HSE06 run on ZnRhF7 [Imma] finished: calculated VBM–CBM gap = 2.12 eV
PBEsol run on H3Ti4 [I-43d, no. 220] finished: calculated VBM–CBM gap = 0.00 eV